First-principles data

Within r²SCAN+rVV10, InRh4Te8 [F-43m] is found to have an EFG tensor eigenvalue V_zz for In of 0.00 ×10²¹ V/m², an EFG tensor eigenvalue V_zz for Rh of -2.62 ×10²¹ V/m² and an EFG asymmetry parameter η at the Rh site of 0.00.
orthorhombic K2CuCl2F2 [Cmce, orthorhombic] was studied in r²SCAN+U, where its EFG tensor eigenvalue V_zz for F equals 10.7 ×10²¹ V/m² and its EFG asymmetry parameter η at the F site equals 0.28.
monoclinic ZnAl2Se4 [Pm, monoclinic] was studied in r²SCAN+rVV10, where its EFG tensor eigenvalue V_zz for Zn equals 3.28 ×10²¹ V/m², its EFG asymmetry parameter η at the Zn site equals 0.47, its modulus of the zinc nuclear quadrupole coupling e²Qq/h equals 9.68 MHz and its position of the highest-frequency peak in the zinc NQR spectrum equals 2.79 MHz.
Sc2TeSe [R-3m] was studied in r2SCAN, where its EFG tensor eigenvalue V_zz for Se equals -2.60 ×10²¹ V/m² and its EFG asymmetry parameter η at the Se site equals 0.00.
monoclinic TlAgHg2Cl6 [C2/c, monoclinic] was studied in r²SCAN+rVV10, where its EFG tensor eigenvalue V_zz for Tl equals 3.32 ×10²¹ V/m², its EFG asymmetry parameter η at the Tl site equals 0.42, its EFG tensor eigenvalue V_zz for Ag equals 8.13 ×10²¹ V/m² and its EFG asymmetry parameter η at the Ag site equals 0.46.
tetragonal YScAs [I4/mmm, tetragonal] was studied in r2SCAN, where its EFG tensor eigenvalue V_zz for As equals 1.65 ×10²¹ V/m², its EFG asymmetry parameter η at the As site equals 0.00, its modulus of the arsenic nuclear quadrupole coupling e²Qq/h equals 12.4 MHz and its position of the highest-frequency peak in the arsenic NQR spectrum equals 6.22 MHz.
Within r²SCAN+rVV10, trigonal SrPa2S6 [P-31m, trigonal] is found to have an EFG tensor eigenvalue V_zz for Sr of 1.21 ×10²¹ V/m², an EFG asymmetry parameter η at the Sr site of 0.00, a modulus of the strontium nuclear quadrupole coupling e²Qq/h of 8.96 MHz, a position of the highest-frequency peak in the strontium NQR spectrum of 1.49 MHz, an EFG tensor eigenvalue V_zz for Pa of 10.5 ×10²¹ V/m² and an EFG asymmetry parameter η at the Pa site of 0.00.
tetragonal Ag4SbSe [P4/mmm, tetragonal] was studied in r2SCAN, where its EFG tensor eigenvalue V_zz for Se equals 9.16 ×10²¹ V/m² and its EFG asymmetry parameter η at the Se site equals 0.00.